Computed values

We ran r²SCAN+rVV10 on a shorted capacitor of polar (Pca21) Hf0.5Zr0.5O2 (001) between Ta-ended TaN(111) electrodes (8 cation planes thick, ordered alloy, rock-salt TaN strained to fit the film, abrupt single-domain model, polarization counted from cubic fluorite, with 1/2 O removed for each outermost cation at its top interface, polarized toward the top interface, at the interface that the polarization points toward) (remark: not checked against measurements; an electrode reconstructed; the film reconstructed here) and found that its areal density of O(film)–Ta(electrode) contacts is 11.4 per nm², its shortest O(film)–Ta(electrode) distance is 2.13 angstrom, its average O(film)–Ta(electrode) contact distance is 2.19 angstrom, its areal density of Zr(film)–Ta(electrode) contacts is 16.4 per nm², its shortest Zr(film)–Ta(electrode) distance is 2.80 angstrom and its average Zr(film)–Ta(electrode) contact distance is 3.34 angstrom.